Calculated properties

* tetragonal SrNiGe3 in I4mm, No. 107, neutral Ge vacancy (6-fold site), 25-atom supercell, elemental reference states: r2SCAN+SOC (remark: doubtful: it includes the strain energy of another functional's geometry) formation energy 1.3 eV
* InGa2AlP4 in I-4, neutral Al vacancy, 40-atom cell, from the pure elements: r2SCAN formation energy 5.3 eV
* orthorhombic ZrSb in Cmcm, No. 63, neutral H interstitial, 36-atom host supercell, Sb-rich regime: PET-OMat-S (machine-learned potential) formation energy -0.8 eV
* orthorhombic Hf2NiSi3 in Fmmm, No. 69, neutral Si-on-Ni antisite, 36-atom supercell, elemental reference states: PET-OMat-S (machine-learned potential) formation energy 2.9 eV